Simulation summary

According to transition-state theory on RPBE//r2SCAN+rVV10, the etch step NF3(g) → F (on 2 Mo) + NF2 (near the surface, with no covalent bond to it) (NF3 breaking its N-F bond) on monolayer MoS2, with one top S in 16 missing (1.40 nm² supercell) (remark: not checked against measurements; the path was followed in a higher electronic state) has a log10 of the rate of crossing the barrier in s⁻¹ (from the gas at 1 Torr, per free site, 25 °C) of -7.5, a log10 of the rate of crossing the barrier in s⁻¹ (from the gas at 1 Torr, per free site, 250 °C) of -3.1 and a log10 of the rate of crossing the barrier in s⁻¹ (from the gas at 1 Torr, per free site, 600 °C) of -0.5.
According to DFT (r2SCAN), a Zn atom (bonded to 4 O; 4.00 Å from the defect) at an O vacancy holding two H (charge +2; as one H on metal and a hydroxyl; the missing O was bonded to 1 In and 3 Zn; nearest metals Zn at 1.9 Å, Zn at 2.2 Å, In at 2.3 Å, Zn at 2.8 Å and Zn at 3.1 Å) in amorphous In-Zn oxide (In:Zn = 1:5) (remark: not checked against measurements; a learned potential made the glass; without the cell's charged background, about 0.2 eV higher per unit of positive charge; with the core hole its sign may differ) has an initial-state Zn 1s binding-energy shift (relative to its element's mean in the defect-free film) of -0.04 eV and an initial-state Zn 1s binding-energy shift (relative to the same atom without the defect) of 0.05 eV.
According to HSE06 on r2SCAN geometries, a Zn atom (bonded to 4 O; 2.47 Å from the defect) at an O vacancy holding two H (charge +2; as one H on metal and a hydroxyl; the missing O was bonded to 1 In and 3 Zn; nearest metals Zn at 2.0 Å, Zn at 2.0 Å, In at 2.1 Å, Zn at 2.4 Å and Zn at 3.6 Å) in amorphous mixed oxide of indium, gallium and zinc in the atomic proportions 1:1:2 (remark: such values missed their lab check; a learned potential made the glass) has a quadrupole coupling C_Q of ⁶⁷Zn of -11.5 MHz.
At the optB88-vdW//r2SCAN+rVV10 level, the reaction [C6H4N3]* + Mo(CO)6 → [C6H4N3]Mo(CO)5* + CO at a full inhibitor layer of benzotriazole (bound by benzotriazole + NH2* → C6H4N3* + NH3; 3.4 per nm²), less one molecule per cell, on non-crystalline Si₃N₄ with 4.3 surface NH₂ and 4.3 surface NH per square nanometer (1.16 nm² surface unit cell) (remark: not checked against measurements; its edge-sharing tetrahedra may be unusually reactive; one patch of a glass that a learned potential made; the slab has a lower form) shows a reaction energy (from the separated reactants to the adsorbed products) of 0.07 eV.
At the r2SCAN+rVV10//rev-vdW-DF2 level, the reaction dmbd* → CH3C(CH2)C(CH2)CH2* + H* on Ru/Si-terminated CsCl-type RuSi(110) (dmbd: 2,3-dimethylbutadiene) (remark: not checked against measurements) shows a reaction energy (each species adsorbed separately) of 0.63 eV.
According to PBEsol on r2SCAN+rVV10 geometries, a short-circuited W(110)/Hf₀.₅Zr₀.₅O₂(001)/W(110) capacitor with a polar Pca2_1 film (8 cation planes thick, ordered alloy, bcc W strained to fit the film, abrupt single-domain model, polarization counted from cubic fluorite, with Ta in place of all the outermost cations and 1/2 O added for each outermost cation at its top interface, polarized away from the top interface) (remark: the same calculation in HSE06 missed its lab check) has an electron barrier (interface that the polarization points away from) of 1.68 eV, an electron barrier (interface that the polarization points toward) of 1.70 eV, a hole barrier (interface that the polarization points away from) of 2.41 eV and a hole barrier (interface that the polarization points toward) of 2.39 eV.
According to PBEsol ΔSCF on HSE06 geometries, a Si atom (bonded to 4 O at 1.61 to 1.63 Å; 4.7 Å into the amorphous SiO2 from the interface at the C face (000-1) of 4H-SiC) in a stack of 4H-SiC/SiO₂ heterostructure formed on the polar faces (remark: atoms' shifts narrowly missed their lab check; one small model of the interface; the frozen core made Si's shifts 12% too large in test molecules; includes this model's interface dipole) has a core-level Si 2p binding-energy shift (relative to the mean line inside the 4H-SiC) of 2.65 eV, an initial-state part of the Si 2p shift (relative to the mean line inside the 4H-SiC) of 1.10 eV and a final-state (screening) part of the Si 2p shift (relative to the mean line inside the 4H-SiC) of 1.55 eV.
At the PBE0-D3(BJ)/SMD//B3LYP-D4 level, the aqueous cleavage of the Zn-O bond of Zn(OH)(H2O)2-OZn(OH)(H2O)2 (a cluster model of an oxide of In, Ga, Zn or Sn, such as IGZO or ITO) by HO2⁻ (keeping its O-O bond) (3 added explicit waters, c(etchant) = 1 mol/L, via initial addition of the new group to the metal) (remark: this method missed its lab check; includes the metal's uptake of water; the metal may hold too few waters; forms with a further bridge, which can be much lower, were left out) shows a Gibbs energy of the reactant complex relative to the separated reactants (25 °C) of -33.6 kJ/mol, a Gibbs energy of the first transition state relative to the separated reactants (Zn-O forms and H transfer, 25 °C) of -18.8 kJ/mol, a Gibbs energy of the intermediate relative to the separated reactants (with the bond whole and a new group other than water on the metal, 25 °C) of -32.6 kJ/mol, a Gibbs energy of the second transition state relative to the separated reactants (Zn-O breaks, 25 °C) of -7.0 kJ/mol and a Gibbs energy of the product complex relative to the separated reactants (25 °C) of -21.5 kJ/mol.
According to a mean-field microkinetic model on rev-vdW-DF2 (worse than guessing on published processes), thermal ALD of Rh on Rh(211) from Rh(CH2CHCH2)3, then H2O (doses: 10 Pa for 2 s then 100 Pa for 10 s, with 5 s purges) (remark: this model missed its lab check; every site acts as a step edge in the model; the precursor already loosens a ligand as it lands; the model has no sink for the precursor's carbon, so any that stays limits growth; rests on which adsorbates are assumed to crowd each other; the precursor may go on decomposing, so the real window may end far lower; the film may be impure) has a lowest temperature of the ALD window (scanned from 50 to 400 °C) of 225 °C.
At the PBE0-D3(BJ)//ωB97X-D3(BJ) level, gas-phase silyl group transfer between RhCl(PF₃)₂ and SiH₄ producing Rh(SiH₃)(PF₃)₂ and HCl (remark: not checked against measurements; the saddle lies below the separated products) shows an activation enthalpy at 298 K (from separated reactants, singlet path) of -6.5 kJ/mol.
According to HSE06 on r2SCAN geometries, an O atom (bonded to 3 In and 1 Zn; 2.85 Å from the defect) at an O vacancy holding one H (charge +1; as H on metal; the missing O was bonded to 2 In, 1 Ga and 1 Zn; nearest metals Zn at 1.9 Å, In at 2.2 Å, Ga at 2.4 Å, In at 2.6 Å and Zn at 3.1 Å) in amorphous mixed oxide of indium, gallium and zinc in the atomic proportions 2:1:2 (remark: such values missed their lab check; a learned potential made the glass) has a quadrupole coupling C_Q of ¹⁷O of 3.13 MHz.
According to r2SCAN+rVV10, the reaction Hf-O + CH3OH → Hf-OCH3 + H-O of one molecule with one Hf-O bond in amorphous HfO₂ network (one typical site with d(Hf–O) = 2.17 Å, CN(attacked Hf) = 7 O, CN(leaving O) = 4 Hf, ∠Hf–O–Hf = 101°, 106° and 130° to this bond) (remark: a learned potential made the glass; other bonds change too) has a zero-point correction to the energy of the molecule beside the bond before it reacts (relative to the free gas and the empty glass) of 0.17 eV.
At the LAK on r2SCAN geometries level, an O atom (bonded to 3 In at 2.05 to 2.17 Å) in amorphous mixed oxide of indium, gallium and zinc in the atomic proportions 2:1:1 (undefected host, quenched structure no. 2) (remark: such values missed their lab check; a learned potential made the glass) shows a quadrupole coupling C_Q of ¹⁷O of -1.99 MHz.
At the PBEsol + Landauer transport level, the O interstitial solute at the 70° (10 6̄ 4̄ 1)/(8 6̄ 2̄ 9̄) asymmetric GB in hcp-Ru (number 1 of 137 candidate sites, most stable first, ranked by a machine-learned force field, solute areal density 0.99 nm⁻²) (remark: the same calculation in r2SCAN missed its lab check on pure metals' clean boundaries) shows a specific resistance added to the clean boundary's of 0.018 fΩ m², a specific resistance of 0.781 fΩ m², a mean electron reflection probability (incident from the (10 -6 -4 1) grain) of 52.2 %, a mean electron reflection probability (incident from the (8 -6 -2 -9) grain) of 58.0 % and a Landauer conductance per area of 0.7056 ×10¹⁵ S/m².
At the ωB97X-D3(BJ) level, gaseous RhH(SiH3)(hfac)(CO)2 (hfac: hexafluoroacetylacetonate) shows a dipole moment of 2.21 D.
At the B3LYP-D4/C-PCM level, the aqueous oxidation of the Ge-Ge bond of Ge(GeH3)(OH)2-GeH3 (a cluster model of germanium) by HOCl (3 further explicit waters, etchant at 1 mol/L, multistep oxidation) (remark: this method missed its lab check; B3LYP-D4 and ωB97M-V disagree, so the saddle may be misplaced; ωB97M-V's barriers for Ge and SiGe are far above those from measured etch rates) shows a Gibbs energy rise at 25 °C (between the two points that set ωB97M-V's barrier) of 66.5 kJ/mol.
At the PBEsol ΔSCF on r2SCAN+rVV10 geometries level, a surface O atom (bonded to H, and to C of the adsorbate; donating an H bond to O; 1.2 Å above the adsorbate-free surface's top heavy atom) beside reacted CO2 (turned into CHO3 (with OH from the slab, on In and Zn)) on non-crystalline InGaZnO₄ carrying 6.9 OH per nm² of surface (at a coverage of 0.86/nm²) (remark: its lab check passed, but had no case like this; one small patch, and a learned potential made the glass; the surface is metastable, as it has a lower form; other products may be lower) shows a core-level O 1s binding energy (from the vacuum level of the adsorbate-free surface, calibrated to one measured line) of 538.03 eV and a core-level O 1s binding-energy shift (relative to the substrate's own line) of 3.38 eV.
According to ωB97M-V//ωB97X-D3(BJ), the gas-phase dissociative ionization e⁻ + SiF2(OtBu) → SiF(OtBu)⁺ + F + 2 e⁻ (remark: not checked against measurements) has a thermochemical threshold energy at 0 K of 13.45 eV.
According to optB88-vdW//rev-vdW-DF2, the reaction cyclo[CH2CH2CHCHCH]* → CpH* + H* on Ni/Si-terminated NiSi(010) (axes b < a < c) (remark: the same calculation in rev-vdW-DF2 missed its lab check) has an activation barrier from the adsorbed reactant of 0.48 eV.
According to r2SCAN-D4//ωB97X-D3(BJ), the gas-phase dissociative ionization e⁻ + WCl(NH2) → W(NH2) + Cl⁺ + 2 e⁻ (remark: not checked against measurements; a ground state's spin is unsure) has a thermochemical threshold energy at 0 K of 18.04 eV.
At the rev-vdW-DF2 level, W(110) with one top-layer W atom replaced by As (remark: this method missed its lab check on pure metals) shows a substitution energy (As taken from gaseous AsH3 minus 3/2 H2, W returned to solid W) of -2.05 eV and a segregation energy (from the like site 4.4 Å deep, negative if this site is favored) of -2.84 eV.
At the harmonic transition-state theory on RPBE//rev-vdW-DF2 level, the CH₂C(O)CHC(CH₂)O* fragmentation step giving CH₂C(O)CHCO* + CH₂* on an Ni(111) slab shows a log10 of the forward rate constant in s⁻¹ (200 °C) of 4.3, a log10 of the forward rate constant in s⁻¹ (300 °C) of 5.9, a log10 of the forward rate constant in s⁻¹ (400 °C) of 7.1 and a log10 of the backward rate constant in s⁻¹ (300 °C, per site at unit coverages) of 8.0.
At the LAK ΔSCF on r2SCAN geometries level, an In atom (with a share of the trapped electrons; neighbours O at 2.16, 2.17, 2.23 and 2.28 Å; nearest metal In at 2.88 Å; 1.66 Å from the defect) at an O vacancy (charge 0; the missing O was bonded to 3 In; nearest metals In at 1.7 Å, In at 1.8 Å, In at 2.2 Å, In at 3.2 Å and Ga at 3.6 Å) in amorphous mixed oxide of indium, gallium and zinc in the atomic proportions 3:1:1 (remark: not checked against measurements; a learned potential made the glass) shows a core-level In 3d binding-energy shift (relative to its element's mean in the defect-free film) of -0.32 eV.
At the HSE06 on r2SCAN geometries level, an O atom (bonded to 4 Zn at 1.93 to 2.04 Å) in amorphous mixed oxide of indium, gallium and zinc in the atomic proportions 1:1:4 (undefected host, quenched structure no. 2) (remark: such values missed their lab check; a learned potential made the glass) shows a quadrupole coupling C_Q of ¹⁷O of 1.79 MHz.
At the HSE06 on r2SCAN geometries level, a Ga atom (bonded to 4 O; to 5 O without the defect; 2.28 Å from the defect) at an O vacancy holding two H (charge 0; as two H on metals; the missing O was bonded to 2 In, 1 Ga and 1 Zn; nearest metals In at 2.1 Å, In at 2.1 Å, Ga at 2.3 Å, Zn at 2.8 Å and Ga at 3.3 Å) in amorphous mixed oxide of indium, gallium and zinc in the atomic proportions 3:1:2 (remark: such values missed their lab check; a learned potential made the glass; includes a lasting rearrangement of the glass) shows a quadrupole coupling C_Q of ⁷¹Ga of 15.3 MHz.
At the DD-PBE0 on HSE06 geometries level, chlorine at the nitrogen position in aluminium nitride (charge +1, spin 1/2, about Cs symmetry, nucleus: Al with 4 N at 1.86 to 1.90 Å, 4.91 Å from the atom with the most spin, mean of 2 alike) (remark: the isotropic part lacks core polarization) shows an isotropic ²⁷Al hyperfine coupling a of 35.6 MHz and an axial ²⁷Al hyperfine coupling b (A∥ = a + 2b) of 1.58 MHz.
At the binary-encounter-Bethe (BEB) theory on Hartree-Fock orbitals with an ωB97M-V threshold level, gaseous Mg(OH) (name: hydroxomagnesium) (remark: not checked against measurements) shows a peak total electron-impact ionization cross section of 5.05 Å² and an electron energy at the peak of the ionization cross section of 58 eV.
According to DFT (PBEsol), randomly placed Cl atoms on N sites in HfN (space group Fm-3m) (12.0 per 100 lattice sites, or 24% of the N sites) (remark: the lattice partly rebuilt itself on relaxing; a cell changed shape, which a film might not allow; not fully relaxed) has a shortest distance from Cl to the nearest Cl of 2.67 Å, a shortest distance from Cl to the nearest N of 2.74 Å, a shortest distance from Cl to the nearest Hf of 2.36 Å, a shortest distance from N to the nearest N of 2.91 Å, a shortest distance from N to the nearest Hf of 2.04 Å and a shortest distance from Hf to the nearest Hf of 2.71 Å.
At the binary-encounter-Bethe (BEB) theory on Hartree-Fock orbitals with an ωB97M-V threshold level, gaseous InCl2(SMe) (name: dichloro(methanethiolato)indium) (remark: not checked against measurements) shows an electron-impact ionization rate coefficient (Maxwellian electrons, kT = 2 eV) of 3.6e-16 m³/s, an electron-impact ionization rate coefficient (Maxwellian electrons, kT = 3 eV) of 3.2e-15 m³/s, an electron-impact ionization rate coefficient (Maxwellian electrons, kT = 5 eV) of 2.1e-14 m³/s and an electron-impact ionization rate coefficient (Maxwellian electrons, kT = 10 eV) of 1.1e-13 m³/s.
At the binary-encounter-Bethe (BEB) theory on Hartree-Fock orbitals with an ωB97M-V threshold level, gaseous OsO2F (name: fluorodioxoosmium) (remark: not checked against measurements; its ionization threshold is unsure; Hartree-Fock's electronic state may differ from DFT's) shows a total electron-impact ionization cross section at 12 eV of 0.0612 Å², a total electron-impact ionization cross section at 15 eV of 0.338 Å², a total electron-impact ionization cross section at 20 eV of 1.37 Å², a total electron-impact ionization cross section at 30 eV of 3.70 Å², a total electron-impact ionization cross section at 50 eV of 6.05 Å² and a total electron-impact ionization cross section at 70 eV of 6.95 Å².
At the hybrid DFT (HSE06) level, Au substituting for Si at the Σ5 (210)[001] symmetric tilt grain boundary in diamond-cubic Si (charge state 0, one solute atom per 0.99 nm²) (remark: not checked against measurements) shows a segregation energy from a substitutional site in bulk Si (negative if bound) (most stable site) of -0.84 eV.
At the transition-state theory on r2SCAN+rVV10 level, the reaction [C4H9O3P]H* + Hf(MeCp)2Me(OMe) → [C4H9O3P]Hf(MeCp)2(OMe)* + CH4 (Hf(MeCp)2Me(OMe) = methoxo(methyl)bis(methylcyclopentadienyl)hafnium) at a full inhibitor layer of butylphosphonic acid (bound by BuPO3H2 → PC4H10O3* + ½ H2; 5.4 per nm²) on bare Cu(111) (1.48 nm² cell, gas at 10 Pa) (remark: not checked against measurements; from a constrained structure, not a true saddle; with estimated vibrations) shows a log10 of the prefactor of the reaction from the adsorbed state in s⁻¹ (250 °C) of 12.7 and a log10 of the rate constant of the reaction from the adsorbed state in s⁻¹ (250 °C) of -35.2.